La32N31Se [Pm-3m] was studied in r2SCAN, where its mass per unit volume equals 6.79 g/cm³, its signed distance to the hull of all other phases (positive above) equals 24 meV atom⁻¹, its atomisation energy per atom equals 5.86 eV per atom and its D(EF) equals 0.08 per eV per atom.
Within HSE06, MgGeF6 [R-3] is found to have a calculated VBM–CBM gap of 8.73 eV.